Simulation summary

Crystal  Space group  Case  Functional  Remark  Result
monoclinic hafnium oxide  P2_1/c  point defect Fe_i, charge +1, spin 3/2, about Ci symmetry, nucleus: Fe with 4 O at 2.01 to 2.04 Å and 2 Hf at 2.48 Å, part of the defect and with the most spin  HSE06  -  ∫(ρ↑ − ρ↓) dV over the atom's Voronoi cell 2.934 electrons; s contribution to the site's PAW-sphere spin magnetisation 0.012 electrons; integrated p spin density inside the atomic PAW sphere 0.011 electrons; d-projected spin magnetization within the atom's PAW sphere 2.893 electrons
FSG (SiOF) with 7 at.% F (modeled as Si36F8O68)  -  reaction Si-F + HCl → Si-Cl + HF of one molecule with one Si-F bond, attack at a single representative 1.58 Å bond, on a four-coordinate Si with F at 1.58 Å and O at 1.60, 1.60 and 1.62 Å, departing F bound to 1 Si  PBE0-D3(BJ) on r2SCAN+rVV10 geometries  barely checked against measurements; the glass is a bond-switching model; probably about 0.2 eV too low, to judge by coupled cluster on molecules  ETS (vs. free gas + empty glass) 1.66 eV; activation energy Ea from the lowest-energy pre-reaction state at the bond 2.09 eV
Ni(PF3)3* → Ni(PF3)2* + PF3* on Al/Ni-terminated NiAl(110)  -  -  rev-vdW-DF2  this method puts whole depositions too far uphill  surface reaction energy ΔE, each adsorbate in its own cell -0.34 eV
monoclinic zirconia  P2_1/c  Cl_O-V_O associate, charge -2, spin 1/2, on the O site with 4 Zr at a mean 2.21 Å and the O site with 3 Zr at a mean 2.09 Å, about C1 symmetry, nucleus: Zr with 6 O at 2.10 to 2.30 Å, with the most spin  HSE06  hardly checked against measurements for such a metal; much of the isotropic part may be the PAW potential's error; the isotropic part is numerically unsure by about 3 MHz; the orbital term is left out, and may be large; the isotropic part lacks core polarization  ⁹¹Zr hyperfine interaction tensor eigenvalue closest to zero 18.2 MHz; A(⁹¹Zr) principal value (middle in magnitude) 24.6 MHz; largest-magnitude principal value of the ⁹¹Zr hyperfine tensor 41.3 MHz
amorphous In-Ga-Zn-O (In:Ga:Zn = 1:1:4)  -  O atom (bonded to 1 In and 3 Zn; 2.84 Å from the defect) at an O vacancy holding one H (charge -1; as H on metal; the missing O was bonded to 1 In and 3 Zn; nearest metals Ga at 1.5 Å, In at 1.8 Å, Zn at 2.5 Å, Zn at 2.6 Å and Zn at 3.3 Å)  LAK on r2SCAN geometries  such values missed their lab check; a learned potential made the glass; metals trap two of the electrons, and in HSE06 such forms are almost never as stable as charge +1  NQCC C_Q for ¹⁷O -1.58 MHz
amorphous Al2O3 with 7.2 OH per nm²  -  reaction O-H* + MoO2Cl2 → O-MoO2Cl* + HCl at a full inhibitor layer of HCOOH (bound by HCOOH + OH* → CHO2* + H2O; 4.5 per nm²), 1.11 nm² cell  r2SCAN+rVV10  not checked against measurements; one patch of a glass that a learned potential made; the slab has a lower form  reaction energy to the adsorbed products, relative to the separated reactants 0.41 eV; reaction energy to the fully separated products, referenced to the separated reactants 0.32 eV
adsorbate-free Ru (0001) facet  -  C atom (in C14H17Ru; bonded to 3 C and Ru; C-C 1.44 to 1.50 Å, C-Ru 2.18 Å) of the adsorbed product of the step Ru(EtCp)2 → C14H17Ru* + H* (Ru(EtCp)2 dissociates at a C-H bond of an ethyl's CH3), surface coverage 0.99 nm⁻²  PBEsol ΔSCF on r2SCAN+rVV10 geometries  its lab check passed, but had no case like this; the product may have lower forms  C 1s XPS peak position on a Fermi-referenced binding-energy scale calibrated with one measured line 285.40 eV
gas-phase dissociative ionization e⁻ + Pt(allyl)2 → Pt(allyl) + allyl⁺ + 2 e⁻  -  -  ωB97M-V//ωB97X-D3(BJ)  not checked against measurements  Eth (thermochemical, 0 K) 12.08 eV
SrSnP  P4/nmm  r2SCAN structure  LAK + Boltzmann transport with a constant mean free path  the same calculation in r2SCAN missed its lab check; without dispersion, so weakly bound layers or chains may lie too far apart; so anisotropic that a polycrystal's value can lie far from the mean  ordinary RH (B ∥ a, B → 0, 295 K) 0.569 ×10⁻¹⁰ m³/C; low-field ordinary RH (295 K, H ∥ c) -3.24 ×10⁻¹⁰ m³/C; ordinary Hall effect (OHE) coefficient averaged over orientations at 295 K (weak field, negative for electrons) -0.702 ×10⁻¹⁰ m³/C
rutile germanium dioxide  P4_2/mnm  As_Ge-V_O associate, charge +1, atom: As with 5 O at 1.90 to 2.03 Å, part of the defect  PBEsol ΔSCF on r2SCAN geometries  such values missed their lab check  As 3d BE shift referenced to the arsenic-on-germanium defect with charge +1 -1.30 eV
a Si dangling bond (backed by two N and one O) with Sb in place of the Si near the interface of SiO2 on Si3N4  -  0.7 Å into the amorphous Si3N4 from interface 2  HSE06  one site in one model  integrated spin density in charge state -1 1 Bohr magnetons; shortest bond length of the Sb atom, to N, charge state -1 1.971 angstrom; intrinsic atomic orbital (IAO) partial charge of Sb in charge state -1 0.94 e; largest atomic Hirshfeld spin population, on Sb, charge state -1 0.61 Bohr magnetons
MoHCp adsorbed on Mo/Si-terminated tetragonal MoSi2(110)  -  -  RPBE//rev-vdW-DF2  the same calculation in rev-vdW-DF2 missed its lab check  formation energy with Mo(s), CH4(g) and H2(g) as reference states 5.47 eV